DFT results

Q: What does r²SCAN give for N on O's site next to Si on Hf's site in monoclinic HfO2 [P21/c] (charge -1, on the O site with 4 Hf at 2.14 to 2.25 Å) (remark: such values missed their lab check, which had only other elements; the frozen core may make Hf's shifts 10 to 20% too large)?
A: The initial-state Hf 4f core-level shift ΔEB with respect to the perfect crystal for the atom at 4.2 Å from the defect centre is -0.38 eV.